| Formula | System | Method | Remark | Transition-state destabilisation relative to the clean surface, both energies referenced to the gas (positive = less stable) [eV] |
|---|---|---|---|---|
| reaction Ru(C2H5)Cp(CO)2* → Ru(cyclo[CCHCHCHCH])(C2H5)(CO)2* + H* on Ru(0001) precovered with 5.0 C2H5 per nm² | simulation cell of 1.59 nm² in the surface plane | optB88-vdW//rev-vdW-DF2 | the same calculation in rev-vdW-DF2 missed its lab check on clean surfaces' barriers; the layer rearranges into a higher form than its reference, and a lower one may exist; the search may have missed a lower arrangement of the layer; it binds differently on the clean surface | 1.67 |